First-principles data

MACE-MPA-0 (machine-learned potential) run on Ba2Pt2In(100) slab (C2/c, #15), 10.1 Å film finished: surface energy per unit area = 0.4 J/m²
DFT (PBEsol) run on BaTa5O8 (P4/m, #83), neutral N in an interstitial position, 28-atom cell, from the pure elements finished: formation energy E_f = -0.6 eV
SCAN+rVV10 run on Hf2InN (R-3m, #166), substitutional B impurity at the N site, 1 in 7 (remark: doubtful: it includes the strain energy of another functional's geometry) finished: ΔE_sub = 1.8 eV
MGGAC run on CdCN2 (R-3m, #166), substitutional Se impurity at the Cd site, 1 in 8 finished: calculated largest energy gap near the Fermi level = 2.674 eV, calculated gap between the highest occupied and lowest unoccupied levels = 2.674 eV
HSE03 run on RhSn4(110) slab (I41/acd, #142), 4.4 Å film finished: WF = 4.4 eV
SevenNet-0 (machine-learned potential) run on CuZn2P2O8 (P-1, #2) finished: E_form = -1.8 eV atom⁻¹
BEEF-vdW run on PtNb2Te6 (C2/m, #12), 2D sheet, 2 layers finished: WF = 4.9 eV
TASK run on Sc2Mo2C3(001) slab (C2/m, #12), 10.3 Å film finished: calculated bandgap energy = 0.0 eV
DFT (r2SCAN) run on V2WFe(110) slab (Fm-3m, #225), 4.2 Å film finished: mean nearest-neighbour (NN) spacing = 2.339 angstrom, geometric slab thickness excluding atomic radii = 2.140 angstrom, minimum interatomic distance = 2.296 angstrom
DFT (r2SCAN) run on Hf2Zn3(001) slab (Cmcm, #63), 4.2 Å film finished: mean nearest-neighbour (NN) spacing = 2.729 angstrom, geometric slab thickness excluding atomic radii = 3.165 angstrom, minimum interatomic distance = 2.688 angstrom
optB88-vdW run on B1 InP finished: density of states N(E) averaged over approximately E_F ± 0.4 eV = 0.506 states/eV per atom
r2SCAN+D3(BJ) run on beta-TeI, 2D sheet, 2 layers finished: electron affinity (EA) = 4.9 eV
DFT (PBEsol) run on ferroelectric LiTaO3 (R3c), Ga substituting for Li, 1 in 8 (remark: doubtful: the moment doesn't fit the electron count, so bands are partly filled on this k-mesh) finished: calculated largest energy gap near the Fermi level = 3.593 eV, calculated gap between the highest occupied and lowest unoccupied levels = 0.000 eV; vs experimental value: undoped LiTaO3 (R3c): band gap = 4.7 eV
DFT (r2SCAN) run on Pd2Si (P31m), Al substituting for Pd (4-fold site), 1 in 18 (remark: doubtful) finished: ΔE_sub = 1.3 eV
DFT (r2SCAN) run on Sc2PBi(11-20) slab (R-3m, #166), 9.5 Å film finished: calculated bandgap energy = 0.0 eV
DFT (PBEsol) run on AlB2-type BaGa2(11-20) slab (P6/mmm, #191), 8.7 Å film (remark: doubtful) finished: density of states N(E) averaged over approximately E_F ± 0.2 eV = 0.717 states/eV per atom
DFT (r2SCAN) run on Ge7SiC4 (P3m1) finished: lattice constant a = 3.436 angstrom, lattice parameter c = 17.69 angstrom
DFT (r2SCAN) run on BaSr2Ca4 (P3m1), neutral Sr-on-Ba antisite, 28-atom cell (remark: doubtful: the cell, or its vacuum, may be too small for this result) finished: mean radial shift ⟨Δr⟩ of the defect's first neighbours (negative if inward) = -0.017 angstrom
DFT (r2SCAN) run on SrMgAg5 (I-4m2, #119), neutral interstitial Sr, 28-atom cell finished: largest atomic shift in the host crystal = 1.313 angstrom
hybrid DFT (HSE06) run on Y5Co2Pt (Fmmm, #69), substitutional Ni impurity at the Co site, 1 in 8 finished: density of states N(E) averaged over approximately E_F ± 0.4 eV = 0.580 states/eV per atom
EV93 run on Zr4CuGa (P4/mcc, #124) finished: density of states N(E) averaged over approximately E_F ± 0.4 eV = 1.221 states/eV per atom
DFT (r2SCAN) run on Ir4Ni(100) slab (I4/m, #87), 8.9 Å film finished: density of states N(E) averaged over approximately E_F ± 0.2 eV = 1.224 states/eV per atom
DFT (r2SCAN) run on Sc3In2Te6 (C2/m, #12), substitutional Bi impurity at the In site, 1 in 6 finished: density of states N(E) averaged over approximately E_F ± 0.4 eV = 0.140 states/eV per atom
DFT (LDA) run on SrSbO2Cl(100) slab (Cmcm, #63), 11.3 Å film finished: electron affinity (EA) = 4.5 eV
hybrid DFT (HSE06) run on MgRh3B (C2, #5), substitutional Cu impurity at the Mg site, 1 in 6 finished: density of states N(E) averaged over approximately E_F ± 0.4 eV = 0.512 states/eV per atom
DFT (r2SCAN) run on WMoSiGe3(010) slab (Cm, #8), 8.2 Å film finished: mean nearest-neighbour (NN) spacing = 2.587 angstrom, geometric slab thickness excluding atomic radii = 6.742 angstrom, minimum interatomic distance = 2.484 angstrom
mBEEF run on Pd6AlCd (P4/mmm, #123) finished: average volume per atom = 15 A^3/atom
DFT (PBEsol) run on NaLiMn3Te4 (Cm) finished: E_form = -0.2 eV atom⁻¹
DFT (PBEsol) run on Ti8CuNi2Pt (I4/mmm, #139) finished: bulk modulus K = 156 GPa
r2SCAN+rVV10 run on LiScRhSb (F-43m, #216), substitutional Ru impurity at the Rh site, 1 in 8 finished: ΔE_sub = 1.2 eV
optPBE-vdW run on ScTeS (Cmcm, #63) finished: density of states N(E) averaged over approximately E_F ± 0.4 eV = 0.307 states/eV per atom
DFT (r2SCAN) run on BaSrCaFeO6 (F-43m, #216), substitutional K impurity at the Ca site, 1 in 4 finished: lattice constant a = 8.205 angstrom, avg. dopant–NN distance (6 neighbors) = 2.441 angstrom, ΔV/V (per-atom volumes) = 2.395 %